Computed values

gas-phase reaction WF6 + Si(NH2)(OSiH3)3 → W(NH2)F5 + SiF(OSiH3)3, second reactant: a molecular model of an amino group on oxide; surface modeled: silicon oxynitride by ωB97M-V on a saddle from the learned potential OrbMol-v2 (remark: not checked against measurements; DFT didn't confirm this saddle) -> relative electronic energy of the singlet TS for step 2 of 2 (separated reactants taken as zero) 20.7 kJ mol⁻¹
gas-phase ligand-exchange reaction In(C₂H₅)(CH₃)₂ + Zn(C₂H₅)₂ → In(C₂H₅)₂(CH₃) + Zn(C₂H₅)(CH₃) by PW6B95-D3(BJ) on a saddle from the learned potential OrbMol-v2 (remark: not checked against measurements; DFT didn't confirm this saddle) -> singlet transition-state energy without ZPE relative to the free reactants -28.0 kJ mol⁻¹
gas-phase protolysis PtH2(CH3)Cp + H2 → PtH3Cp + CH4 by PW6B95-D3(BJ) on a saddle from the learned potential OrbMol-v2 (remark: not checked against measurements; DFT didn't confirm this saddle) -> singlet transition-state energy without ZPE relative to the free reactants 324.7 kJ mol⁻¹
oxidative addition W(CO)₅(g) + GeH₄(g) → WH(GeH₃)(CO)₅(g) by PBE0-D3(BJ) on a saddle from the learned potential OrbMol-v2 (remark: not checked against measurements; DFT didn't confirm this saddle) -> relative electronic energy of the singlet TS for step 2 of 2 (separated reactants taken as zero) 164.0 kJ mol⁻¹